crystal & system & theory & displacement of Mo from the lattice site [Å] \\
\hline
cubic BAs & point defect Mo_{B}, q = -1 & DFT-r2SCAN & 0.00 \\